FrKAu2Te2 in #164 was studied in PET-MAD-S 1.6 (machine-learned potential), where its shear modulus (Hill average) equals 13.64 GPa, its Young's modulus (Hill average) equals 35.88 GPa, its elastic constant C11 equals 68.43 GPa, its elastic constant C12 equals 38.01 GPa, its elastic constant C13 equals 15.69 GPa and its elastic constant C33 equals 38.73 GPa.
ordered W0.5Mo0.5Ru in #123 was studied in PET-OMat-S (machine-learned potential), where its shear modulus (Hill average) equals 112.4 GPa, its Young's modulus (Hill average) equals 296.8 GPa, its elastic constant C11 equals 463.6 GPa, its elastic constant C12 equals 122.4 GPa, its elastic constant C13 equals 230.4 GPa and its elastic constant C33 equals 379.0 GPa.